Within r²SCAN, ordered Mg0.25Cd0.75O (Pm-3m) is found to have a volume per atom of 12 Å³/atom.

The Ge_{Si} defect (next to 4 Co and 6 Ni) in CoNi3Si2 (Pmc2_1) (1 in every 8 substituted) was studied in r²SCAN, where its electronic density of states near the Fermi level (within about 0.4 eV) equals 0.499 states/eV per atom.